Computed values

third transition state in the aqueous cleavage of the Si-O bond of Si(OH)3-OGe(OH)3 (a cluster model of SiGe's oxide) by HF, 3 further explicit waters, etchant at 1 mol/L, associative path; at this point: Si-O breaks by B3LYP-D4/C-PCM → Si(central)–O(leaving) bond length 2.203 angstrom, unsigned wavenumber of the imaginary mode 110 cm^-1
gaseous SiF3O⁻, singlet, anion of: trifluorosiloxy radical by ωB97X-D3(BJ) → internuclear separation R(Si–O) 1.535 angstrom, central atom–ligand distance d(Si–F) 1.627 angstrom, smallest angle subtended at silicon by two bonded fluorine atoms 100 °, θ_max(F–Si–F) 101 °, F-Si-O bond angle 117 °
second intermediate in the aqueous cleavage of the Si-O bond of SiF2-O in the ring SiF2O(SiH2O)2 (a cluster model of strained SiO2) by F⁻, 3 further explicit waters, etchant at 1 mol/L, associative path; at this point: adduct by B3LYP-D4/C-PCM → Si(central)–O(leaving) bond length 1.763 angstrom
second intermediate in the aqueous cleavage of the Si-O bond of Si(OH)F2-OSi(OH)3 (a cluster model of SiO2) by water (helped by H3PO4), 3 further explicit waters, etchant at 1 mol/L, associative path; at this point: adduct by B3LYP-D4/C-PCM → Si(central)–O(leaving) bond length 1.653 angstrom
first intermediate in the aqueous cleavage of the Si-O bond of Si(CH3)(OH)2-OSi(OH)3 (a cluster model of a low-k organosilicate) by HF2⁻, 3 further explicit waters, etchant at 1 mol/L, associative path; at this point: adduct by B3LYP-D4/C-PCM → Si(central)–O(leaving) bond length 1.666 angstrom, internuclear separation R(Si–F) of the new bond 1.831 angstrom, angle of the new bond relative to the bond to the leaving group 90 °
the gas-phase reaction SiCl(CH3)3 + Si(OH)(OSiH3)3 → Si(CH3)3(OSi(OSiH3)3) + HCl, second reactant: a molecular model of a lone silanol; surface modeled: silica by ωB97X-D3(BJ) → Si-O bond length in the first product (bond formed by the reaction) 1.66 angstrom, MBO(Si–O) for the new bond in the first product 1.03, Hirshfeld partial charge on Si at the reaction center of the first product 0.46 e, length of the new hydrogen–chlorine bond in the second reaction product 1.28 angstrom, H–Cl Mayer bond order in the second product (new bond) 0.99
second transition state in the aqueous cleavage of the Si-O bond of Si(CH3)3-OSi(CH3)2(OSi(CH3)3) by OH⁻, 3 further explicit waters, etchant at 1 mol/L, associative path; at this point: Si-O breaks by B3LYP-D4/C-PCM → Si(central)–O(leaving) bond length 2.394 angstrom, unsigned wavenumber of the imaginary mode 102 cm^-1
second intermediate in the aqueous cleavage of the Si-O bond of Si(OSiH3)2Cl-OSiH3 (a cluster model of SiO2) by water, 3 further explicit waters, in pure water, associative path; at this point: adduct by B3LYP-D4/C-PCM → Si(central)–O(leaving) bond length 1.758 angstrom
Si(OH)F2-OSiH3 (SiO2 cluster model) + HF + H3O⁺ at TS1 of aqueous Si-O bond cleavage, 3 further explicit waters, etchant at 1 mol/L, its parts already together, associative path; at this point: Si-F forms and H transfer by B3LYP-D4/C-PCM → Si(central)–O(leaving) bond length 1.602 angstrom, unsigned wavenumber of the imaginary mode 188 cm^-1, length of the partially formed Si-F bond 2.314 angstrom, forming bond–leaving group bond angle 80 °
the first intermediate in the aqueous cleavage of the Si-O bond of SiF3-OSi(NH2)3 (a cluster model of silicon oxynitride) by water (helped by H3PO4), 3 further explicit waters, etchant at 1 mol/L, associative path; at this point: adduct by B3LYP-D4/C-PCM → Si(central)–O(leaving) bond length 1.634 angstrom
third transition state in the aqueous cleavage of the Si-O bond of SiF3-OSO2OH (a cluster model of SiO2 in sulfuric acid) by acid hydrolysis with H3O⁺, 3 further explicit waters, etchant at 1 mol/L, associative path; at this point: Si-O breaks and 2 H transfers by B3LYP-D4/C-PCM → Si(central)–O(leaving) bond length 1.813 angstrom, unsigned wavenumber of the imaginary mode 247 cm^-1
IM2 (aqueous Si–O cleavage by H2F3⁻, Si(OSiH3)2(OH)-OSiH3 cluster model of SiO2), 3 further explicit waters, etchant at 1 mol/L, associative path; at this point: adduct by B3LYP-D4/C-PCM → Si(central)–O(leaving) bond length 1.904 angstrom, internuclear separation R(Si–F) of the new bond 1.704 angstrom, angle of the new bond relative to the bond to the leaving group 178 °
the first transition state in the aqueous cleavage of the Si-O bond of Si(OH)3-OAl(OH)3⁻ (a cluster model of a silicate of Al) by OH⁻, 3 further explicit waters, etchant at 1 mol/L, associative path; at this point: Si-O forms by B3LYP-D4/C-PCM (remark: continuum solvation is poor at so high a charge) → Si(central)–O(leaving) bond length 1.603 angstrom, unsigned wavenumber of the imaginary mode 229 cm^-1, length of the partially formed Si-O bond 2.318 angstrom, forming bond–leaving group bond angle 85 °
second intermediate in the aqueous cleavage of the Si-O bond of SiF3-OSiH3 (a cluster model of SiO2) by OH⁻ with N(CH3)4⁺, 3 further explicit waters, etchant at 1 mol/L, its parts already together, associative path; at this point: adduct by B3LYP-D4/C-PCM → Si(central)–O(leaving) bond length 1.722 angstrom
the third transition state in the aqueous cleavage of the Si-O bond of Si(OSiH3)2(OH)-OSiH3 (a cluster model of SiO2) by acid hydrolysis with H3O⁺, 3 further explicit waters, etchant at 1 mol/L, associative path; at this point: Si-O breaks and H transfer by B3LYP-D4/C-PCM → Si(central)–O(leaving) bond length 2.000 angstrom, unsigned wavenumber of the imaginary mode 459 cm^-1
third intermediate in the aqueous cleavage of the Si-O bond of Si(OSiH3)F2-OSiH3 (a cluster model of SiO2) by NH3, 3 further explicit waters, etchant at 1 mol/L, associative path; at this point: adduct by B3LYP-D4/C-PCM → Si(central)–O(leaving) bond length 1.915 angstrom, internuclear separation R(Si–N) of the new bond 1.968 angstrom, angle of the new bond relative to the bond to the leaving group 85 °